DFT results

Pb4CdTe5 [No. 12], at 3 gigapascals by HSE06 -> calculated minimum direct energy gap 1.292 eV
ScZrTaO6 [No. 102], +0.75% shear, axes [001] and [110] by PBEsol -> hole conductivity effective mass (directional harmonic mean) 2.034 mₑ, energy relative to the unstrained structure 0.072 meV atom⁻¹, tangential stress 0.703 GPa
Cs2AgRhF6 [No. 225] by LDA+U -> electron band mass 0.93 mₑ
CuInO2 [C2] by PBEsol -> calculated band gap Eg 0.00 eV
SrCuO2 [No. 65] by HSE06 (remark: doubtful: it includes the strain energy of another functional's geometry) -> heat of formation -1.58 eV/atom
Sc2TaFe [No. 44] by HSE06 (remark: without LO-TO splitting) -> highest-frequency Γ mode without LO–TO splitting 289 cm^-1
C4H10N2O4 [No. 56], ε_biax = +2% in the (010) plane by HSE06+D3(BJ) -> calculated minimum direct energy gap 6.998 eV
USi3 [No. 221] by PBEsol -> bulk elastic modulus 146 GPa
Ga2SiO5 [No. 63] by PBEsol -> strong-absorption edge at α = 10 × 10⁴ cm⁻¹ 4.753 eV, reflectance R at λ = 589 nm 10.65 %, index of refraction at 589 nm 1.969, imaginary part of the refractive index at 589 nm 0.000, index of refraction at 193 nm 2.260, imaginary part of the refractive index at 193 nm 0.437
CdHgZn2Te4 [No. 38], 46% unlike-species pairs, Cm ordering by MACE-MPA-0+D3(BJ) (machine-learned potential) -> heat of formation -0.29 eV/atom
La3Ag2NiGa2Sn [No. 44] by r2SCAN -> volume 23.3 Å3/atom
Cs3RbOI2 [Immm] by PBEsol -> volume 43.4 Å3/atom
BaAl2Hf2O8 [No. 147], constrained to the BaAl2Ti2O8 lattice by LAK -> hole conductivity effective mass (directional harmonic mean) 4.220 mₑ
Ge4P5N3 [No. 146], constrained to the Sn4P5N3 lattice by SCAN -> density of electronic states g(E) within roughly 0.4 eV on either side of the Fermi level 0.282 states/eV per atom
Cu4SiGeTe6 [No. 8] by r2SCAN -> shortest bond length from Ge to its first coordination sphere 2.604 angstrom, longest Ge–neighbour distance in the first coordination sphere 2.739 angstrom
Y6Al2O [No. 225] by HSE06 -> calculated band gap Eg 0.00 eV